V₅Si₃/Si (110) Schottky junction, with Ga segregation by r²SCAN with HSE06 band edges (remark: this method failed its lab check) -> Schottky barrier Φ_n 0.62 eV, Schottky barrier Φ_p 0.50 eV
VGe₂/Si (100) Schottky junction by r²SCAN with HSE06 band edges -> Schottky barrier Φ_n 0.50 eV, Schottky barrier Φ_p 0.61 eV
NbSi₂/GaAs (100) Schottky junction by r²SCAN with HSE06 band edges (remark: this method failed a lab check: a barrier's change between two contacts on one III–V crystal; this method failed a lab check: a barrier's change between two nitrides or other such compounds on Si or Ge) -> Schottky barrier Φ_n 0.53 eV, Schottky barrier Φ_p 0.70 eV
Rh₂P (100) [Fm-3m] contact to BaSrTi₂O₆ (110) [I4mm] [perovskite (100)] by r²SCAN+rVV10 with HSE06 band edges (remark: this method failed a lab check: a barrier's change between two metals on one substrate) -> Schottky barrier Φ_n 0.85 eV, Schottky barrier Φ_p 2.46 eV
ZrSi on InP(110) by r²SCAN with HSE06 band edges (remark: this method failed a lab check: a barrier's change between two contacts on one III–V crystal; this method failed a lab check: a barrier's change between two nitrides or other such compounds on Si or Ge) -> Schottky barrier Φ_n 0.34 eV, Schottky barrier Φ_p 1.00 eV
ScIn3 on InP(001) by r²SCAN with HSE06 band edges (remark: this method failed its lab check) -> Schottky barrier Φ_n -0.01 eV, Schottky barrier Φ_p 1.35 eV
Ni₂Ga₃/AlP (001) Schottky junction by r²SCAN with HSE06 band edges (remark: this method failed its lab check) -> Schottky barrier Φ_n 0.85 eV, Schottky barrier Φ_p 1.40 eV
amorphous BaO in contact with SiGe by r²SCAN with hybrid band edges (remark: a learned potential made the glass; this method failed its lab check) -> CBM of the insulator relative to the semiconductor 0.927 eV, VBM of the semiconductor relative to the insulator 1.889 eV
Ir (110) [Fm-3m] contact to InSb (110) [F-43m] by r²SCAN+rVV10 with HSE06 band edges (remark: this method failed a lab check: a barrier's change between two metals on one substrate) -> Schottky barrier Φ_n -0.26 eV, Schottky barrier Φ_p 0.35 eV
RhSi/Si (110) Schottky junction, with Mo segregation by r²SCAN with HSE06 band edges (remark: this method failed its lab check) -> Schottky barrier Φ_n 0.56 eV, Schottky barrier Φ_p 0.56 eV
TiN (001)/β-gallia-structured Al₂O₃ (100) interface by r²SCAN+rVV10 with HSE06 band edges -> Schottky barrier Φ_n 1.43 eV
HfOs/Si (111) Schottky junction by r²SCAN with HSE06 band edges (remark: this method failed its lab check) -> Schottky barrier Φ_n 0.35 eV, Schottky barrier Φ_p 0.77 eV
amorphous Ba₀.₉Hf₀.₁O₁.₁ in contact with Ge by r²SCAN with hybrid band edges (remark: a learned potential made the glass; this method failed its lab check) -> CBM of the insulator relative to the semiconductor 1.924 eV, VBM of the semiconductor relative to the insulator 1.56 eV
amorphous Al0.7Y0.3O1.5 on monolayer MoTe2 by r²SCAN with hybrid band edges (remark: a learned potential made the glass; this method failed its lab check) -> CBM of the insulator relative to the semiconductor 2.07 eV, VBM of the semiconductor relative to the insulator 3.133 eV
La2Ni3 on InGaP2(001) by r²SCAN with HSE06 band edges (remark: this method failed its lab check) -> Schottky barrier Φ_n 0.87 eV, Schottky barrier Φ_p 0.86 eV
MoTe₂ (001) [P2₁/m] contact to InAs (110) [F-43m] by r²SCAN+rVV10 with HSE06 band edges (remark: this method failed a lab check: a barrier's change between two metals on one substrate) -> Schottky barrier Φ_n 0.02 eV, Schottky barrier Φ_p 0.27 eV
Nb₂AlC/GaAs (110) Schottky junction by r²SCAN with HSE06 band edges (remark: this method failed its lab check) -> Schottky barrier Φ_n 0.28 eV, Schottky barrier Φ_p 0.94 eV
Ni2In3 on Si(001) by r²SCAN with HSE06 band edges (remark: this method failed its lab check) -> Schottky barrier Φ_n 0.59 eV, Schottky barrier Φ_p 0.53 eV
Rh (110) [Fm-3m] contact to BeSiN₂ (010) [Pna2₁] by r²SCAN+rVV10 with HSE06 band edges (remark: this method failed a lab check: a barrier's change between two metals on one substrate) -> Schottky barrier Φ_n 3.88 eV, Schottky barrier Φ_p 2.62 eV
Nb₅Si₃/InAlAs₂ (001) Schottky junction by r²SCAN with HSE06 band edges (remark: this method failed its lab check) -> Schottky barrier Φ_n 0.63 eV, Schottky barrier Φ_p 0.73 eV
1L-PtS₂ in contact with TiSe₂ by r²SCAN+rVV10 with HSE06 band edges (remark: this method failed a lab check: a barrier's change between two contacts, against spectra) -> Schottky barrier Φ_n 1.209 eV, Schottky barrier Φ_p 1.441 eV
Ir (111)/corundum-structured In₂O₃ (01−12) interface by r²SCAN+rVV10 with HSE06 band edges -> Schottky barrier Φ_n 0.15 eV
VIr₃ (111) [Pm-3m] contact to SnSe (100) [Pnma] by r²SCAN+rVV10 with HSE06 band edges (remark: this method failed a lab check: a barrier's change between two metals on one substrate) -> Schottky barrier Φ_n 0.18 eV, Schottky barrier Φ_p 0.80 eV
monolayer ZrNCl on RuAl(110) by r²SCAN+rVV10 with HSE06 band edges (remark: this method failed a lab check: a barrier's change between two contacts, against spectra) -> Schottky barrier Φ_n 0.167 eV, Schottky barrier Φ_p 2.714 eV
TiC/ZnO (000-1) Schottky junction by r²SCAN with HSE06 band edges (remark: this method failed its lab check) -> Schottky barrier Φ_n -1.02 eV, Schottky barrier Φ_p 3.52 eV
Fe (110) [Im-3m] contact to AlP (110) [F-43m] by r²SCAN+rVV10 with HSE06 band edges (remark: this method failed a lab check: a barrier's change between two metals on one substrate) -> Schottky barrier Φ_n 0.57 eV, Schottky barrier Φ_p 1.70 eV
Te substituting for P at the TiN(001)/InP(001) interface, areal density 1.43 × 10¹⁴ cm⁻² by DFT-r2SCAN (remark: the Fermi level reaches a band edge; a lone dopant may differ; an idealized interface; this method failed its lab check on Si and Ge) -> electron SBH 0.30 eV, p-type SBH 0.73 eV
Li (100) [Im-3m] contact to CdO (100) [Fm-3m] by r²SCAN+rVV10 with HSE06 band edges (remark: this method failed a lab check: a barrier's change between two metals on one substrate) -> Schottky barrier Φ_n -1.27 eV, Schottky barrier Φ_p 2.15 eV
TaIr/InAlP₂ (001) Schottky junction by r²SCAN with HSE06 band edges (remark: this method failed its lab check) -> Schottky barrier Φ_n 0.99 eV, Schottky barrier Φ_p 1.24 eV
AuCu₃/GaP (100) Schottky junction by r²SCAN with HSE06 band edges (remark: this method failed its lab check) -> Schottky barrier Φ_n 1.31 eV, Schottky barrier Φ_p 0.92 eV
Nb on AlSb(110) by r²SCAN with HSE06 band edges (remark: this method failed a lab check: a barrier's change between two contacts on one III–V crystal; this method failed a lab check: a barrier's change between two nitrides or other such compounds on Si or Ge) -> Schottky barrier Φ_n 0.75 eV, Schottky barrier Φ_p 0.83 eV
VN on SiGe(001) by r²SCAN with HSE06 band edges (remark: this method failed its lab check) -> Schottky barrier Φ_n 0.87 eV, Schottky barrier Φ_p 0.16 eV